First-principles data

FeNb₂S₆ in #12, 2D sheet, 1 layer by DFT (r2SCAN) => work function 5.6 eV